{"compound": "ScCu3Ga2", "space_group": "P63/mmc", "system": "neutral Ga interstitial, 36-atom cell, from the pure elements", "method": "DFT (PBEsol)", "E_form [eV]": 1.2}